Formula & Symmetry & System & Functional & Remark & Result \\
\hline
Hf$_2$NiZnN & P4/nmm, #129 & (100) surface plane, 10.2 Å thick film & GGA-PBEsol & - & work function Φ 3.88 eV \\
Ti4TaRu5 & P4/mmm & - & r²SCAN & doubtful & electronic density of states near the Fermi level (within about 0.2 eV) 0.401 states/eV per atom \\
ordered GaSe$_{0.625}$S$_{0.375}$ & P3m1, #156 & Si substituting for Ga (Si$_{Ga}$) (site 3 of 8), 12.5% Si doping & PBEsol+D3(BJ) & - & computed HOMO-LUMO gap 0.000 eV \\
CuV$_2$F$_{12}$ & P-1, #2 & ultrathin sheet, 1-layer & LDA & - & magnetization M 0.07 μB per atom \\
Ti7PtAg4 & C2/m & - & EAM (force field) & doubtful: it relaxed to a cell whose proportions differ from the given one's by over 8% & arithmetic mean of the Voigt and Reuss shear moduli 29.60 GPa; aggregate Young's modulus Y (VRH) 81.42 GPa; max. Γ phonon freq. (computed cell) 274.9 cm-1; alloy formation enthalpy from the Cmmm parent compounds Pt$_2$Ag and Ti$_2$Ag 18.81 meV/atom; VRH Poisson's ratio 0.375; aggregate compressional wave velocity V$_P$ 4.415 km/s \\
IrAg$_2$Zn$_8$ & Immm, #71 & (001) surface plane, 11.3 Å thick film & OFR2 & doubtful: it includes the strain energy of another functional's geometry & E$_{surf}$ 1.04 J m-2 \\
NbSi$_2$ & P3$_1$12, #151 & neutral Nb-on-Si antisite (Nb$_{Si}$), cell size N$_{atoms}$ = 27 & r²SCAN & - & electronic density of states near the Fermi level (within about 0.4 eV) 0.332 states/eV per atom \\
SrV$_3$O$_8$ & C2/m, #12 & (110) surface plane, 4.7 Å thick film & GGA-PBEsol & - & magnetization M 0.08 μB per atom \\
K$_2$MgGeS$_4$ & C2, #5 & (100) surface plane, 3.5 Å thick film & GW (G0W0 from PBE) & - & computed band gap 4.81 eV \\
NiCu3 & Pmmn & (001) surface, 17.2 Å film & HSE12s & doubtful: it includes the strain energy of another functional's geometry & E$_{surf}$ 1.35 J m-2 \\
Ti$_3$Ir$_2$Ge$_3$ & P-62m, #189 & (10-10) surface plane, 12.2 Å thick film & SOGGA & - & electronic density of states near the Fermi level (within about 0.2 eV) 0.864 states/eV per atom \\
Al4P2AsSb & Amm2 & neutral Sb-on-P antisite, 48-atom cell, from the pure elements & r²SCAN & - & E$_{form}$ 1.02 eV \\
Fe3Al2B2 & Cmmm & (100) surface, 5.8 Å film & r²SCAN & - & magnetization M 0.81 μB per atom \\
Au$_5$Sb$_3$ & Pmm2, #25 & neutral Au-on-Sb antisite (Au$_{Sb}$) (site 3 of 3), cell size N$_{atoms}$ = 32 & optB88-vdW & doubtful & electronic density of states near the Fermi level (within about 0.4 eV) 0.346 states/eV per atom \\
rock-salt NpAs & - & (001) surface plane, 8.6 Å thick film & PBEsol+SOC & - & electronic density of states near the Fermi level (within about 0.2 eV) 3.046 states/eV per atom; largest local spin magnetic moment μ$_{spin}$ 3.246 μ_B; maximum magnitude of the site-projected orbital moment 3.872 μ_B \\
Be$_6$Mn$_8$Si$_6$O$_{24}$SeS & P23, #195 & - & GGA-PBEsol & not the ground state & magnetization M 0.87 μB per atom \\